DFT results

[LAK ΔSCF on r2SCAN geometries] non-crystalline In-Ga oxide of metal composition In:Ga = 1:5, O atom (neighbours Ga at 1.86 Å (which has 5 O), Ga at 1.89 Å (5 O), Ga at 1.91 Å (4 O)), defect-free, quenched sample 6 (remark: not checked against measurements; a learned potential made the glass): core-level O 1s binding-energy shift (relative to its element's mean in the defect-free film) = 0.47 eV
[r2SCAN ΔSCF] GaAs, O–Sn complex (O_As–Sn_Ga), charge 0, atom: O with 3 Ga at 2.00 Å, part of the defect (remark: such values missed their lab check; one k-point can split like atoms by about 0.3 eV): core-level O 1s binding-energy shift (relative to O on As's site at charge +1) = -0.57 eV, initial-state part of the O 1s shift (relative to O on As's site at charge +1) = -0.59 eV, final-state (screening) part of the O 1s shift (relative to O on As's site at charge +1) = 0.02 eV
[PBEsol ΔSCF on HSE06+D3(BJ) geometries] non-crystalline HfO₂ on top of a single MoS₂ monolayer, O atom (bonded to 3 Hf at 1.98 to 2.20 Å; 2.4 Å from the defect's centre; 2.6 Å into the amorphous HfO2 from the interface) at an O dangling bond (backed by three Hf) (charge -1; 1.5 Å into the amorphous HfO2 from the interface) in a stack (remark: atoms' shifts narrowly missed their lab check; one small model of the interface): core-level O 1s binding-energy shift (relative to the mean line inside the amorphous HfO2 without the defect) = -0.60 eV, initial-state part of the O 1s shift (relative to the mean line inside the amorphous HfO2 without the defect) = -0.62 eV, final-state (screening) part of the O 1s shift (relative to the mean line inside the amorphous HfO2 without the defect) = 0.02 eV
[LAK ΔSCF on r2SCAN geometries] a-InGaZnO (In:Ga:Zn = 1:4:1), O atom (of a hydroxyl; neighbours Ga at 1.92 Å (which has 5 O), Zn at 2.17 Å (5 O), Zn at 2.31 Å (5 O); H at 0.984 Å; 0.98 Å from the defect) at interstitial H (charge -1; as a hydroxyl; nearest metals Ga at 2.5 Å, Zn at 2.5 Å, Ga at 2.5 Å, Ga at 2.5 Å and Ga at 2.7 Å) (remark: a learned potential made the glass; metals trap two of the electrons, and in HSE06 such forms are almost never as stable as charge +1; includes a lasting rearrangement of the glass; without the cell's charged background, about 0.2 eV higher per unit of positive charge): core-level O 1s binding-energy shift (relative to its element's mean in the defect-free film) = 0.48 eV
[r2SCAN ΔSCF on r2SCAN+rVV10 geometries] pristine InP (110) facet, O atom (bonded to C, and to In of the surface) of intact adsorbed HCOOH, coverage 0.68 per nm² (remark: not checked against measurements; less sure, as electrons probably drifted into a level that the hole pulls down): core-level O 1s binding-energy shift (relative to O bonded to C in gaseous HCOOH) = -1.22 eV, final-state (screening) part of the O 1s shift (relative to O bonded to C in gaseous HCOOH) = -2.53 eV
[PBEsol ΔSCF on HSE06+D3(BJ) geometries] non-crystalline HfO₂ on top of a single WS₂ monolayer, O atom (bonded to 4 Hf at 2.02 to 2.71 Å; 2.3 Å from the defect's centre; 4.8 Å into the amorphous HfO2 from the interface) at an O vacancy (charge 0; 5.2 Å into the amorphous HfO2 from the interface) in a stack (remark: atoms' shifts narrowly missed their lab check; one small model of the interface): core-level O 1s binding-energy shift (relative to the mean line inside the amorphous HfO2 without the defect) = 0.33 eV, initial-state part of the O 1s shift (relative to the mean line inside the amorphous HfO2 without the defect) = 0.42 eV, final-state (screening) part of the O 1s shift (relative to the mean line inside the amorphous HfO2 without the defect) = -0.09 eV
[PBEsol ΔSCF on HSE06+D3(BJ) geometries] non-crystalline HfO₂ on top of a single WSe₂ monolayer, O atom (bonded to 1 H at 0.96 Å and 2 Hf at 2.07 to 2.19 Å; 2.6 Å from the defect's centre; 1.6 Å into the amorphous HfO2 from the interface) at interstitial H (charge -1; 1.2 Å into the amorphous HfO2 from the interface) in a stack (remark: atoms' shifts narrowly missed their lab check; one small model of the interface): core-level O 1s binding-energy shift (relative to the mean line inside the amorphous HfO2 without the defect) = 0.88 eV, initial-state part of the O 1s shift (relative to the mean line inside the amorphous HfO2 without the defect) = 0.12 eV, final-state (screening) part of the O 1s shift (relative to the mean line inside the amorphous HfO2 without the defect) = 0.76 eV
[PBEsol ΔSCF on HSE06 geometries] a-HfO₂ on a-SiO₂, O atom (bonded to 1 O at 1.45 Å, 1 Si at 1.75 Å and 1 Hf at 2.33 Å; bonded to the added O; 1.7 Å into the amorphous SiO2 from the interface) at interstitial O (charge 0; 2.2 Å into the amorphous SiO2 from the interface) in a stack (remark: atoms' shifts narrowly missed their lab check; one small model of the interface; a final state kept from drawing electrons into an empty level; includes this model's interface dipole): core-level O 1s binding-energy shift (relative to the mean line inside the amorphous HfO2 without the defect) = 3.49 eV, initial-state part of the O 1s shift (relative to the mean line inside the amorphous HfO2 without the defect) = 2.85 eV, final-state (screening) part of the O 1s shift (relative to the mean line inside the amorphous HfO2 without the defect) = 0.64 eV
[HSE06 ΔSCF on r2SCAN+rVV10 geometries] hydroxylated α-cristobalite SiO₂(101) (single silanols, 4.9 OH/nm²), O atom (bonded to C and Zr; one of 4 alike) of intact adsorbed Zr(OiPr)4, coverage 0.61 per nm² (remark: not checked against measurements; at best metastable, as a reacted form is lower): core-level O 1s binding-energy shift (relative to O bonded to C and Zr in gaseous Zr(OiPr)4) = -0.17 eV
[r2SCAN ΔSCF on HSE06 geometries] model 2 of the amorphous SiO₂/amorphous InGaZnO₄ heterostructure, O atom (bonded to 1 H at 0.97 Å, 1 Zn at 1.94 Å and 1 In at 2.15 Å; bonded to the added H; 1.8 Å into the amorphous InGaZnO4 from the interface) at Cu on Ga's site with added H (charge -1; 3.7 Å into the amorphous InGaZnO4 from the interface) in a stack (remark: atoms' shifts narrowly missed their lab check; one small model of the interface; includes a wider rearrangement of the stack; a lower structure may be missing): core-level O 1s binding-energy shift (relative to the same atom without the defect) = 1.32 eV
[r2SCAN ΔSCF] wurtzite ZnO (space group P63mc), Ag on Zn's site next to Si on Zn's site, charge +1, atom: O with 1 Si at 1.66 Å and 3 Zn at 2.13 to 2.17 Å, 1.7 Å from the defect (remark: such values missed their lab check): core-level O 1s binding-energy shift (relative to the perfect crystal) = 1.71 eV, initial-state part of the O 1s shift (relative to the perfect crystal) = 1.35 eV, final-state (screening) part of the O 1s shift (relative to the perfect crystal) = 0.36 eV
[HSE06 ΔSCF on r2SCAN geometries] amorphous In-Ga-Zn oxide (In:Ga:Zn = 2:3:1), O atom (neighbours Ga at 1.85 Å (which has 4 O), Zn at 2.11 Å (5 O), In at 2.13 Å (6 O), In at 2.24 Å (6 O)), defect-free, quenched sample 3 (remark: not checked against measurements; a learned potential made the glass): core-level O 1s binding-energy shift (relative to its element's mean in the defect-free film) = -0.19 eV